Within DFT (r2SCAN), Sr2Rh3PdGe4 (P-4m2) is found to have a lightness in the CIE L*a*b* color space of 78, an a* (CIELAB colour) of 3, a yellowness (b*) of 9 and a CIELAB chroma C* of 10. Within DFT (r2SCAN), Sc2Rh5B2P (P4/mbm) is found to have a Sc 3d PDOS per atom integrated over occupied states of 1.8, an occupied Sc 3d band center relative to the Fermi level of -3.32 eV, a Rh 4d PDOS per atom integrated over occupied states of 8.2, an occupied Rh 4d band center relative to the Fermi level of -3.60 eV, a B 2p PDOS per atom integrated over occupied states of 2.5 and an occupied B 2p band center relative to the Fermi level of -4.74 eV. Within r²SCAN+rVV10, CrPS4 (P-1) is found to have an elastic stiffness constant C44 of 9.6 GPa, an elastic stiffness constant C55 of 9.2 GPa, an elastic stiffness constant C66 of 7.7 GPa, an elastic stiffness constant C14 of -0.1 GPa, an elastic stiffness constant C15 of -4.3 GPa and an elastic stiffness constant C16 of 3.9 GPa. MnAlTeO6 (C2/c) was studied in r²SCAN+U, where its E_VBM − E_VBM(opposite spin) equals 0.34 eV and its opposite-spin conduction band edge above the CBM equals 1.97 eV.